Computed values

r²SCAN predicts that Sc1 Y4 (I4/mmm, no. 139) has an elastic constant C11 of 78.9 GPa, an elastic constant C12 of 9.8 GPa, an elastic constant C13 of 34.5 GPa, an elastic constant C33 of 57.1 GPa, an elastic constant C44 of 38.9 GPa and an elastic constant C66 of 27.2 GPa. r²SCAN+U+rVV10 gives Cl4 Fr1 O1 V1 (C2, no. 5) an elastic constant C46 of -0.5 GPa. r²SCAN+U predicts that O9 Sn1 V3 (Cc, no. 9) has an elastic constant C46 of 1.2 GPa. r²SCAN gives Li1 Nb1 O3 (Pnma, no. 62) an elastic constant C44 of 87.2 GPa, an elastic constant C55 of 149 GPa and an elastic constant C66 of 71.8 GPa. r²SCAN predicts that Bi1 Ca1 O6 Sb1 (P-31c, no. 163) has an elastic constant C11 of 229 GPa, an elastic constant C12 of 112 GPa, an elastic constant C13 of 54.9 GPa, an elastic constant C33 of 101 GPa, an elastic constant C44 of 44.8 GPa and an elastic constant C15 of 8.8 GPa. r²SCAN+rVV10 predicts that La2 Pd1 Te1 (Cmcm, no. 63) has an elastic constant C44 of 22.5 GPa, an elastic constant C55 of 49.9 GPa and an elastic constant C66 of 13.9 GPa. r²SCAN gives Co3S4 (Fd-3m) an elastic constant C11 of 185 GPa, an elastic constant C12 of 68.3 GPa and an elastic constant C44 of 69.7 GPa. r²SCAN+rVV10 predicts that C36H42Cr (C2, no. 5) has an elastic constant C44 of 6.8 GPa, an elastic constant C55 of 4.6 GPa, an elastic constant C66 of 7.1 GPa, an elastic constant C15 of 0.9 GPa, an elastic constant C25 of -1.8 GPa and an elastic constant C35 of -4.7 GPa. r²SCAN+rVV10 gives C3H3O2N4I (P-1, no. 2) an elastic constant C11 of 18.7 GPa, an elastic constant C12 of 5.9 GPa, an elastic constant C13 of 9.2 GPa, an elastic constant C22 of 63.1 GPa, an elastic constant C23 of 8.6 GPa and an elastic constant C33 of 20.6 GPa. r²SCAN+rVV10 predicts that C6H5AsN2S2 (P-1, no. 2) has an elastic constant C11 of 17.2 GPa, an elastic constant C12 of 10.0 GPa, an elastic constant C13 of 9.0 GPa, an elastic constant C22 of 22.0 GPa, an elastic constant C23 of 8.0 GPa and an elastic constant C33 of 17.6 GPa. r²SCAN gives ordered CuGeAs0.5P1.5 (C2, no. 5) an elastic constant C11 of 132 GPa, an elastic constant C12 of 76.6 GPa, an elastic constant C13 of 60.6 GPa, an elastic constant C22 of 98.2 GPa, an elastic constant C23 of 78.2 GPa and an elastic constant C33 of 133 GPa. r²SCAN+rVV10 gives CuC6H8O4·2H2O (P-1) an elastic constant C11 of 34.8 GPa, an elastic constant C12 of 13.7 GPa, an elastic constant C13 of 31.6 GPa, an elastic constant C22 of 47.3 GPa, an elastic constant C23 of 35.5 GPa and an elastic constant C33 of 180 GPa. r²SCAN predicts that Co1 Rh2 Te4 (C2/m, no. 12) has an elastic constant C11 of 108 GPa, an elastic constant C12 of 31.5 GPa, an elastic constant C13 of 40.8 GPa, an elastic constant C22 of 152 GPa, an elastic constant C23 of 62.9 GPa and an elastic constant C33 of 108 GPa. r²SCAN predicts that Zr3Co2RhGa3 (P-62m) has an elastic constant C11 of 243 GPa, an elastic constant C12 of 101 GPa, an elastic constant C13 of 123 GPa, an elastic constant C33 of 175 GPa and an elastic constant C44 of 88.1 GPa. r²SCAN predicts that Bi1 Cu1 O6 Sr2 (C2/m, no. 12) has an elastic constant C46 of 2.3 GPa. r²SCAN+U gives F4 Li1 Mn1 (P21/c, no. 14) an elastic constant C11 of 96.4 GPa, an elastic constant C12 of 43.8 GPa, an elastic constant C13 of 38.3 GPa, an elastic constant C22 of 91.3 GPa, an elastic constant C23 of 56.0 GPa and an elastic constant C33 of 113 GPa.